Calculated properties

* porous methylated silica glass (SiCOH) containing two CH3 groups per three Si (modeled by Si27C18O45H54), reaction Si-O + CH3OH → Si-OCH3 + H-O of one molecule with one Si-O bond, avg. over 3 typical bond sites: r²SCAN on r²SCAN+rVV10 geometries (remark: the same calculation in r2SCAN+rVV10 missed its lab check on reaction energies; the glass is a bond-switching model) ΔE_r with respect to the isolated gas molecule and the empty glass host (exothermic if < 0) 0.31 eV
* additional antimony atom in the amorphous Al2O3 matrix, total charge +1, E_F halfway between the band edges, sample mean over cells with the metal at each cell's lowest-energy site: DD-PBE0 on r²SCAN geometries (remark: not checked against measurements; a learned potential made the glass) E_sol (ref. free Sb atom) -0.17 eV